AlSc2P3 in P-6m2 by vdW-DF-cx → theoretical energy gap 0.0 eV
PdPtFe2 in Cmmm, at 8 GPa by LDA (VWN) → electronic density of states near the Fermi level (within about 0.2 eV) 0.666 states/eV per atom, Fermi-surface average of v_F 4.196 10⁵ m/s, spin polarization near the Fermi level -35.92 %, max. atomic spin moment m_s 2.776 Bohr magnetons
SiCO4 in Cmmm, at 10 GPa by DFT (LDA) (remark: doubtful) → lattice constant c 2.454 Å, mean nearest-neighbor separation 1.634 Å, minimum first-shell coordination distance d_min of O 1.598 Å, longest center-to-vertex distance in the O coordination polyhedron 1.701 Å, relative volume change -5.925 %
Mg2BaP2 in P-3m1 by HSEsol → theoretical minimum vertical band gap 2.460 eV